First-principles data

formula & case & functional & remark & total ionization cross section at an incident electron energy of 50 eV [Å²] & total ionization cross section at an incident electron energy of 70 eV [Å²] & total ionization cross section at an incident electron energy of 100 eV [Å²] & total ionization cross section at an incident electron energy of 200 eV [Å²] & total ionization cross section at an incident electron energy of 500 eV [Å²] & total ionization cross section at an incident electron energy of 1000 eV [Å²] \\
\hline
gaseous Ge(SiH3) & name: (silyl)germanium & binary-encounter-Bethe (BEB) theory on G0W0 levels//ωB97X-D3(BJ) & not checked against measurements & 9.64 & 9.28 & 8.32 & 5.88 & 3.16 & 1.85 \\
gaseous Cu(acac)(SMe2) & name: (acetylacetonato)(dimethyl sulfide)copper & binary-encounter-Bethe (BEB) theory on G0W0 levels//ωB97X-D3(BJ) & not checked against measurements & 28.0 & 30.2 & 30.1 & 25.2 & 15.7 & 9.79 \\
gaseous Re(OH) & name: hydroxorhenium & binary-encounter-Bethe (BEB) theory on G0W0 levels//ωB97X-D3(BJ) & not checked against measurements & 8.83 & 9.01 & 8.62 & 6.81 & 4.02 & 2.45 \\
gaseous RuCp(allyl) & name: (allyl)(cyclopentadienyl)ruthenium & binary-encounter-Bethe (BEB) theory on G0W0 levels//ωB97X-D3(BJ) & not checked against measurements & 27.6 & 28.6 & 27.6 & 21.7 & 12.6 & 7.64 \\